First-principles data

Sn2MnTe4 in C2/m, spins 120° spiral | GGA-PBEsol | density of states within about 0.4 eV of the Fermi level: 0.450 states/eV per atom | largest spin moment on one atom: 3.528 μB | energy relative to the parallel start: -12.55 meV per Mn atom
NbW3S3Se5 in P3m1 | TPSS | density of states within about 0.4 eV of the Fermi level: 0.251 states/eV per atom
Co3Pt4Cu5 in P3m1, #156, under uniaxial strain of +0.75% in the [11-20] direction | HSE | density of states within about 0.4 eV of the Fermi level: 0.337 states/eV per atom | spin polarisation near the Fermi level: -6.95 % | largest spin moment on one atom: 2.346 μB
Hf6ZrTiN2 in I4/mmm, #139 | GGA-PBEsol | density of states within about 0.4 eV of the Fermi level: 0.870 states/eV per atom
TaFeN4 in P21212, #18 | r²SCAN | density of states within about 0.4 eV of the Fermi level: 0.453 states/eV per atom
Ti2WMoS8 in Imm2, #44 | r2SCAN+D3(BJ) | density of states within about 0.4 eV of the Fermi level: 0.275 states/eV per atom
Sc3PO2 in C2/c | GGA-PBEsol | density of states within about 0.4 eV of the Fermi level: 0.395 states/eV per atom
Nb4Mo2Si3Ge in Immm, #71 | HSE | density of states within about 0.4 eV of the Fermi level: 0.477 states/eV per atom
HfTiIr4Zn2 in I-4m2, #119, (001) in-plane biaxial strain of +1.6% | GGA-PBEsol | density of states within about 0.4 eV of the Fermi level: 0.403 states/eV per atom | energy relative to the unstrained cell: 1.276 meV/atom | mean in-plane stress, positive in tension: 0.618 GPa
SrY2S3 in P-3m1, P3m1 order with 33% unlike pairs | r2SCAN+rVV10 (remark: doubtful: a label or description may not fit the structure that was computed) | density of states within about 0.4 eV of the Fermi level: 0.344 states/eV per atom
Sn4Zn4Se7Te in P3m1, #156, at the lattice parameters of Hg4Zn4Se7Te | GGA-PBEsol | density of states within about 0.4 eV of the Fermi level: 0.187 states/eV per atom
Ti10B5CSi4 in Pm, +1% uniaxial strain along [100] | SCAN+rVV10 | density of states within about 0.4 eV of the Fermi level: 0.435 states/eV per atom
Ti4RuFe3 in P4/mmm, #123 | r²SCAN | density of states within about 0.4 eV of the Fermi level: 0.336 states/eV per atom
Mg3Y3RhCuZn in P-62c, #190 | GGA-PBEsol | density of states within about 0.4 eV of the Fermi level: 0.718 states/eV per atom | energy relative to the P-6 order: 16.55 meV/atom
Sc8Ru2ZnCd in I4/mmm | GGA-PBEsol | density of states within about 0.4 eV of the Fermi level: 1.107 states/eV per atom | spin polarisation near the Fermi level: 8.10 % | largest spin moment on one atom: 0.170 μB
In2Ga2ZnCuO8 in Pm, +2% uniaxial strain along [010], other dimensions held | GGA-PBEsol | density of states within about 0.4 eV of the Fermi level: 0.160 states/eV per atom | spin polarisation near the Fermi level: -80.81 % | largest spin moment on one atom: 0.608 μB | energy relative to the unstrained cell: 2.724 meV/atom | uniaxial stress, positive in tension: 4.287 GPa
NbWMn2 in P4/mmm, #123, P4/mmm configuration, 67% heteroatomic pairs | EV93 | density of states within about 0.4 eV of the Fermi level: 1.074 states/eV per atom
Ca2ScIn9 in I4/mmm, #139, at the lattice parameters of Ca2LaIn9 | r²SCAN | density of states within about 0.4 eV of the Fermi level: 0.502 states/eV per atom
Sb2CrO2S3 in I4/mmm, #139, alternating spin-up and spin-down (001) planes | GGA-PBEsol | density of states within about 0.4 eV of the Fermi level: 0.474 states/eV per atom | largest spin moment on one atom: 2.640 μB | energy relative to the ferromagnetic start: -3.75 meV per Cr atom
Nb5WC3N3 in P3m1, #156, (10-10) in-plane biaxial strain of -1.5% | GGA-PBEsol | density of states within about 0.4 eV of the Fermi level: 0.371 states/eV per atom | energy relative to the unstrained cell: 11.34 meV/atom | mean in-plane stress, positive in tension: -11.23 GPa
LaTiNi in Pnma, #62 | r2SCAN+rVV10 | density of states within about 0.4 eV of the Fermi level: 0.966 states/eV per atom
MnFe4Co2Pd in P42/mmc, #131 | GGA-PBEsol | density of states within about 0.4 eV of the Fermi level: 1.078 states/eV per atom | spin polarisation near the Fermi level: -26.91 % | highest zone-centre vibration of the computed cell: 326.2 cm⁻¹ | largest spin moment on one atom: 2.741 μB | energy relative to the I4/mmm order: 4.347 meV/atom
TaNb2MoS8 in Pmm2, #25, at 1 GPa | GFN1-xTB (tight binding) (remark: doubtful: this method may have relaxed the cell to another structure than the given one) | density of states within about 0.4 eV of the Fermi level: 0.683 states/eV per atom
Sr2TiRuO6 in P4/mmm, P4/mmm order with 67% unlike pairs | r2SCAN+D3(BJ) | density of states within about 0.4 eV of the Fermi level: 0.362 states/eV per atom